First-principles data

## Y2Pd4Ga5 [Fmmm, no. 69]
r²SCAN results
g(E_F): 0.27 per eV per atom